reaction Ru(hfac)2(CO)2(g) + 6 HCOOH(g) → Ru(s) + 18 CO(g) + H2(g) + 12 HF(g), hfac: hexafluoroacetylacetonate by r²SCAN+rVV10//rev-vdW-DF2 (remark: this method missed its lab check, putting depositions too far uphill) -> reaction energy (electronic) 16.73 eV, free energy of reaction, ΔG$_{r}$, at 200 °C and a partial pressure of 1 bar for each gas -2.83 eV, free energy of reaction, ΔG$_{r}$, at 300 °C and a partial pressure of 1 bar for each gas -6.49 eV, free energy of reaction, ΔG$_{r}$, at 400 °C and a partial pressure of 1 bar for each gas -10.15 eV
diffusion of V_O along the (110) twin interface in monoclinic-phase HfO$_{2}$, charge state +2 by hybrid DFT (HSE06) (remark: the same calculation in r2SCAN missed its lab check; no finite-size charge correction) -> migration barrier along [001] 0.83 eV, migration energy barrier for the in-plane direction perpendicular to [001] 0.87 eV, lowest-direction migration energy relative to bulk -0.01 eV
reaction Ni(iPr-amd)2* → Ni(iPr-amd)* + iPr-amd* on Al-terminated NiAl(100), iPr-amd: N,N'-diisopropylacetamidinate by r²SCAN+rVV10//rev-vdW-DF2 (remark: the same calculation in rev-vdW-DF2 missed its lab check; an adsorbed state has a lower form, perhaps behind a barrier; the path may rise further; only an estimate, as no saddle converged) -> E$_{TS}$ − E$_{IS}$, with the adsorbed reactant as initial state 0.32 eV
AlNi$_{2}$Lu$_{2}$ [Immm] by r²SCAN + SOC (remark: not checked against measurements) -> ballistic conductance per unit area across the (001) plane 0.513 ×10¹⁵ S/m², ballistic conductance per unit area across the (100) plane 0.663 ×10¹⁵ S/m², ballistic conductance per unit area across the (010) plane 0.345 ×10¹⁵ S/m², ballistic conductance per unit area across the (110) plane 0.585 ×10¹⁵ S/m², ballistic conductance per unit area across the (101) plane 0.675 ×10¹⁵ S/m², ballistic conductance per unit area across the (011) plane 0.406 ×10¹⁵ S/m²
wurtzite AlN [P63mc], Ge on Al's site next to Ti on Al's site, charge +1, spin 1/2, about Cs symmetry, nucleus: Al with 4 N at 1.88 to 1.91 Å, 3.02 Å from the atom with the most spin by hybrid DFT (HSE06) (remark: the isotropic part lacks core polarization) -> principal ²⁷Al hyperfine coupling of smallest magnitude 19.8 MHz, intermediate-magnitude principal value of the ²⁷Al hyperfine tensor 20.4 MHz, largest-magnitude principal value of the ²⁷Al hyperfine tensor 22.9 MHz
reaction IrCp(CO)2* → Ir(CO)2* + (Cp)* on Ir(211) precovered with 7.7 CO per nm², supercell area of 1.82 nm² by harmonic transition-state theory on RPBE//rev-vdW-DF2 (remark: an adsorbate's ring lies on the surface, and has nearly left its metal; an adsorbed state may be short-lived; the saddle has no imaginary mode on a rigid slab; may be too fast, as any rise to the separated fragments isn't counted; the reactant is unbound in this method, so this means little) -> decadic logarithm of the forward rate coefficient in s⁻¹ at 200 °C 12.0, decadic logarithm of the forward rate coefficient in s⁻¹ at 300 °C 12.1, decadic logarithm of the forward rate coefficient in s⁻¹ at 400 °C 12.3
single Pd atom adsorbed at an A-type, square-microfaceted step of Ag(111) by transition-state theory on RPBE with r²SCAN+rVV10's prefactor (remark: the same calculation in r2SCAN+rVV10 missed its lab check on barriers; the prefactor is assumed, and may be tenfold off) -> step-edge exchange rate per path for adatom descent at 25 °C 2.4e+09 s⁻¹, step-edge exchange rate per path for adatom descent at 100 °C 9.3e+09 s⁻¹, step-edge exchange rate per path for adatom descent at 250 °C 4.3e+10 s⁻¹
Os (osmium) [P6$_{3}$/mmc], freestanding 1.08-nm-thick (0001)-oriented thin film, 5 atomic planes, ordered array of 7.7 O adatoms per nm² on the upper surface, at 300 K, current flow in the [1$\bar{1}$00] direction by RPBE on rescaled r²SCAN geometries (remark: not checked against measurements) -> ballistic-limit G/W (chemical potential shift Δμ = -0.2 eV) 16.3 G₀/nm, ballistic-limit G/W (chemical potential shift Δμ = -0.1 eV) 16.9 G₀/nm, ballistic-limit G/W (chemical potential shift Δμ = +0.1 eV) 16.7 G₀/nm, ballistic-limit G/W (chemical potential shift Δμ = +0.2 eV) 17.1 G₀/nm
zinc blende indium phosphide, pair made of S at the P position and an In vacancy defect, charge state -2 by DFT (r2SCAN) -> 3-atom average of the P net atomic charge (Bader) at 2.9 Å from the defect center -0.66 e, 3-atom average of the In net atomic charge (Bader) at 3.2 Å from the defect center 0.90 e, 2-atom average of the In net atomic charge (Bader) at 4.2 Å from the defect center 0.79 e, 4-atom average of the In net atomic charge (Bader) at 4.3 Å from the defect center 0.79 e, 3-atom average of the In net atomic charge (Bader) at 5.1 Å from the defect center 0.79 e
HfC (hafnium carbide) [Fm$\bar{3}$m], Fe diffusing by the vacancy mechanism, occupying the Hf lattice site, associated with a missing Hf atom by RPBE on r²SCAN geometries (remark: the same calculation in r2SCAN missed its lab check; a lower path may be missing) -> activation energy for diffusion with a frozen-in vacancy concentration 2.74 eV
a free-standing (-111) film of 6 cation layers cut from monoclinic (P21/c) ZrO2, bare, doped with 2 Lu for Zr and 1 O vacancy per 44 Å² cell, dopants in the outermost cation layer by one-shot HSE06 on r²SCAN+rVV10 orbitals and geometries (remark: the same calculation in r2SCAN+rVV10 missed its lab check) -> Lu segregation energy relative to the film center, negative when favorable -0.735 eV per Lu
all-amorphous Al$_{2}$O$_{3}$-on-InGa$_{3}$Zn$_{2}$O$_{8}$ stack, O vacancy with added 2 H (charge +4; 0.4 Å into the amorphous Al2O3 from the interface; nearest its centre are H at 2.1 Å, Ga at 2.3 Å and O at 2.4 Å) in a stack by PBEsol on HSE06 geometries (remark: atoms' shifts narrowly missed their lab check; one small model of the interface; includes a wider rearrangement of the stack; an unsure alignment; the passivant doesn't stay bonded at the defect) -> defect-induced Al 2p core-level binding-energy shift without final-state effects, for an individual atom 2.7 Å from the defect centre 1.48 eV, defect-induced In 3d core-level binding-energy shift without final-state effects, for an individual atom 2.8 Å from the defect centre 1.21 eV, defect-induced O 1s core-level binding-energy shift without final-state effects, for an individual atom 2.9 Å from the defect centre 1.11 eV, defect-induced Al 2p core-level binding-energy shift without final-state effects, for an individual atom 2.9 Å from the defect centre 0.47 eV, defect-induced O 1s core-level binding-energy shift without final-state effects, for an individual atom 3.2 Å from the defect centre 1.96 eV, defect-induced Al 2p core-level binding-energy shift without final-state effects, for an individual atom 3.4 Å from the defect centre 1.04 eV
SiH$_{3}$Cl* dissociation into SiH$_{2}$Cl* and H* on the Si-terminated (112) surface of tetragonal WSi$_{2}$ with 18.5 preadsorbed W atoms per nm², supercell area of 1.24 nm² by harmonic transition-state theory on optB88-vdW//rev-vdW-DF2 (remark: the same calculation in rev-vdW-DF2 missed its lab check on clean surfaces' barriers; an adsorbed state may be short-lived; the surface itself rearranges; the layer rearranges into a higher form than its reference, and a lower one may exist; the layer is metastable; only an estimate, as no saddle converged; may be too fast, as any rise to the separated fragments isn't counted; a reactant or product has no intact minimum) -> log10(k$_{rev}$/s⁻¹) at 300 °C, per site at unit coverages 1.9
MoSi$_{2}$ (molybdenum disilicide) [I4/mmm], freestanding 2.94-nm-thick (110)-oriented thin film, 13 atomic planes, ordered array of 5.6 O adatoms per nm² on the upper surface, at 300 K, current flow in the [1$\bar{1}$0] direction by RPBE on rescaled r²SCAN geometries (remark: not checked against measurements) -> ballistic-limit G/W (chemical potential shift Δμ = -0.2 eV) 6.37 G₀/nm, ballistic-limit G/W (chemical potential shift Δμ = -0.1 eV) 5.27 G₀/nm, ballistic-limit G/W (chemical potential shift Δμ = +0.1 eV) 8.57 G₀/nm, ballistic-limit G/W (chemical potential shift Δμ = +0.2 eV) 8.38 G₀/nm
rock salt AlN with Zn on 12.5% of the cation sites and Sn on 12.5% of the cation sites, stress-free, one quasi-random Al36Zn6Sn6N48 cell by HSE06 on r²SCAN+rVV10 geometries (remark: the same calculation in r2SCAN+rVV10 missed its lab check) -> ΔE relative to wurtzite 406.5 meV per formula unit
a-InZnO (In:Zn = 2:1), O atom (bonded to 2 In and 2 Zn; 3.67 Å from the defect) at an O vacancy (charge 0; the missing O was bonded to 3 In and 1 Zn; nearest metals In at 2.0 Å, In at 2.1 Å, In at 2.5 Å, Zn at 2.8 Å and In at 3.0 Å) by LAK on r²SCAN geometries (remark: such values missed their lab check; a learned potential made the glass; it may ionize in a larger cell) -> oxygen-17 quadrupolar coupling C_Q -2.12 MHz
gas-phase oxidative addition of CH$_{4}$ to Ir(CH$_{2}$CHCH$_{2}$)(CO)$_{2}$ to form IrH(CH$_{2}$CHCH$_{2}$)(CH$_{3}$)(CO)$_{2}$ by ωB97M-V//ωB97X-D3(BJ) (remark: this method missed its lab check on transition metals' reaction enthalpies) -> enthalpy change from reactants to products at 298 K 39.1 kJ mol⁻¹, Gibbs free energy of reaction at 100 °C and 1 bar 93.9 kJ mol⁻¹, Gibbs free energy of reaction at 200 °C and 1 bar 108.4 kJ mol⁻¹, Gibbs free energy of reaction at 300 °C and 1 bar 122.6 kJ mol⁻¹, Gibbs free energy of reaction at 400 °C and 1 bar 136.5 kJ mol⁻¹
vacuum-separated ZrO$_{2}$ (100) slab containing 6 cation planes and constructed from the non-centrosymmetric orthorhombic structure (space group Pca2_1), polar axis along c, 1×2 supercell, clean surfaces, 2 In substituting for Zr in the second cation layer, 1 O vacancy, both per 51 Å² supercell by PBEsol on r²SCAN+rVV10 geometries (remark: not checked against measurements) -> solution energy per In from bixbyite-type (C-type) In$_{2}$O$_{3}$, precipitating monoclinic ZrO$_{2}$ 0.607 eV per In, doping-induced change in the vacuum level difference (dopant-side surface minus opposite surface) 0.15 eV
Si–Si bond rupture in aqueous medium with HF as the etching species (silicon represented by the cluster SiH(SiH$_{3}$)$_{2}$–SiH$_{3}$), extra explicit waters: 4, etchant: 1 M, mechanism: associative by PBE0-D3(BJ)/SMD//B3LYP-D4 (remark: this method missed its lab check) -> Gibbs free energy of the reactant complex relative to the separated reactants at 25 °C 30.5 kJ mol⁻¹, relative Gibbs free energy of TS1 (Si-F bond forming and 2 H transfers, 25 °C, separated reactants set to zero) 87.9 kJ mol⁻¹, ΔG of the adduct intermediate with respect to the separate reactants at 25 °C 82.9 kJ mol⁻¹, ΔG‡ measured from the separated reactants at 25 °C (TS2: Si–Si scission and H transfer) 127.6 kJ mol⁻¹, G$_{rel}$ of the product complex (25 °C, reference: infinitely separated reactants) -8.0 kJ mol⁻¹
ligand exchange [Mo(OH)$_{4}$(H$_{2}$O)$_{2}$] + C$_{2}$H$_{5}$NO$_{2}$ → [Mo(C$_{2}$H$_{4}$NO$_{2}$)(OH)$_{3}$(H$_{2}$O)] + 2 H$_{2}$O in water, ligand, in any protonation state: glycinate by ωB97M-V/C-PCM//B3LYP-D4 with no outer waters (remark: not checked against measurements, and ωB97M-V/SMD's mean absolute error on binding constants is 9.3 log units) -> log_10 K (25 °C) 11.6
short-circuited metal-insulator-metal stack (metal: Mo(110), insulator: wurtzite Al$_{0.67}$Sc$_{0.33}$N(0001)), 8 cation planes thick, ordered alloy with zigzag chains of the rarer cation, bcc Mo strained to fit the film, abrupt single-domain model, with Al in place of all the outermost cations at its top interface, polarized away from the top interface by RPBE on r²SCAN+rVV10 geometries (remark: not checked against measurements) -> out-of-plane internal field E$_{int}$ in the film (positive if parallel to the polarization) 2.6 MV/cm
Ga$_{2}$O$_{3}$(010) (β phase, bare surface), top Ga atom (originally bonded to 3 O) carrying 1 tfac (the surface has 1 H on its O atoms; tfac = trifluoroacetylacetonate), 1.37 nm² supercell by r²SCAN+rVV10 (remark: a state may be metastable; the surface is metastable, as it has a lower form) -> outward displacement of the Ga atom 0.38 Å
Si dangling bond back-bonded to three O atoms near the interface of SiO$_{2}$ on Si$_{0.75}$Ge$_{0.25}$(001) strained to Si, 3.6 Å into the amorphous SiO2 from interface 2, total charge 0, reaction: Si• + H2S → Si-SH + H by DFT (r2SCAN) (remark: one path at one site in one model; not checked against measurements) -> forward energy barrier 0.15 eV, energy of the transition state relative to the final state 0.07 eV, ΔE$_{rxn}$ 0.07 eV
amorphous Al2O3 with 7.2 F per nm², O atom (bonded to H and O, and to Al of the surface) of intact adsorbed H2O2, coverage 0.90 per nm² by PBEsol ΔSCF on r²SCAN+rVV10 geometries (remark: not checked against measurements; one small patch, and a learned potential made the glass; the surface is metastable, as it has a lower form; a bond of the surface opens; less sure, as electrons probably drifted into a level that the hole pulls down) -> chemical shift ΔE$_{b}$ of the O 1s photoelectron line, referred to O attached to H and a second O in gas-phase H$_{2}$O$_{2}$ 1.34 eV
otherwise H-passivated 3C-SiC(001)-2×1, reaction BH3(g) → BH2* + H* (dissociative adsorption) at the two atoms of one dimer (bare Si and bare Si), 1.52 nm² supercell by HSE06-D3(BJ)//r²SCAN+rVV10 (remark: not checked against measurements) -> binding energy before reaction (negative if bound) -1.91 eV, reaction energy relative to the separated reactants -3.67 eV
ZnTe [F-43m], Sn on Te's site, charge -2, no free-carrier scattering, 1e20 defects/cm³ by PBEsol (partly with r²SCAN force constants) + T-matrix and Boltzmann transport (remark: the same calculation in r2SCAN missed its lab check on dopants that give free carriers; the change in the bonds probably reaches beyond the atoms calculated) -> lattice thermal conductivity κ$_{L}$ at room temperature in the mass-only approximation for defect scattering 21.6 W/m·K
Mo (molybdenum) [Im$\bar{3}$m], pair of substitutional tungsten (replacing molybdenum) and interstitial hydrogen atoms, cell with 108 lattice sites, defect–defect distance 1.84 Å, 2 bridging host atoms, H 3-fold coordinated to Mo by DFT (r2SCAN) (remark: not checked against measurements) -> E$_{bind}$ (> 0 attractive, < 0 repulsive) -0.070 eV
Mg-Si co-doped wurtzite GaN with 8.33% Mg and 8.33% Si on the cation sites, (0001) thin film under +2% biaxial strain, one quasirandom Ga$_{40}$Mg$_{4}$Si$_{4}$N$_{48}$ supercell, monodomain state by DFT (PBEsol) (remark: the same calculation in r2SCAN+rVV10 missed its lab check) -> clamped-film piezoelectric coefficient d$_{33}$,f along the film normal 3.31 pm/V
the reaction RuCp2* → Ru(cyclo[CCHCHCHCH])(Cp)* + H* on Al-terminated RuAl(100) precovered with 14.9 Al per nm², 1.61 nm² cell by RPBE//rev-vdW-DF2 (remark: the layer is metastable; DFT didn't follow the whole path; it binds differently on the clean surface) -> transition-state destabilization relative to the clean surface, both energies referenced to the gas (positive = less stable) 0.23 eV
gas-phase dissociative ionization e⁻ + Sn(iPr)(NMe2) → Sn(iPr) + NMe2⁺ (rearranged) + 2 e⁻ by PBE0-D3(BJ)//ωB97X-D3(BJ) (remark: not checked against measurements) -> thermochemical threshold at 0 K 8.50 eV
OH-terminated α-cristobalite SiO$_{2}$(101), 4.9 single SiOH/nm², reaction O-BEt2* + O3 → O-BEt(OOOEt)* (oxidant's insertion; following O-H* + BEt3 → O-BEt2* + C2H6; the grafted B is bonded to one O of the surface), 1.63 nm² supercell by HSE06-D3(BJ)//r²SCAN+rVV10 (remark: not checked against measurements) -> reaction energy relative to the separated reactants -3.60 eV
germanium (100) surface in the 2×1 reconstruction with one fluorine atom at each end of every dimer, etch step (*Ge)2(*GeF)GeF + HCl(g) → (*Ge)2GeClF + *GeHF (HCl breaking the Ge-Ge dimer bond), cell area 1.28 nm² by HSE06-D3(BJ)//r²SCAN+rVV10 (remark: its k-points omit Γ, so the gap may be too wide) -> calculated initial thin-slab band gap including surface states 1.74 eV, slab valence band maximum (VBM) including surface states, relative to vacuum, before reaction -7.59 eV, slab LUMO energy vs. vacuum before the reaction step -5.85 eV, calculated electronic gap of the thin slab model at the TS geometry, counting surface states 1.47 eV, calculated bandgap of the thin slab with surface states in the adsorbed-product configuration 1.77 eV